Calculated properties

Formula  Space group  Case  Method  Remark  Calculated widest gap near the Fermi level [eV]  Calculated gap between filled and empty levels [eV]
MgHgSe2  P1  Au substituting for Hg (site 2 of 2), 25% Au  PBEsol  doubtful: the moment doesn't fit the electron count, so bands are partly filled on this k-mesh  0.355  0.000